Simulation summary

Q: What does r²SCAN give for hexagonal BiPO4 (space group P3121)?
A: The electronic contribution to the dielectric constant is 3.41, the minimum optical phonon frequency at q = 0 is 68 1/cm, the wavenumber of the highest vibrational mode at the Brillouin zone center with TO–LO splitting is 1136 1/cm and the average frequency ω_avg of the polar lattice vibrations is 106 1/cm.

Q: What does r²SCAN give for Na2NiP2 (space group Cmcm)?
A: The electronic contribution to the dielectric constant is 14.67.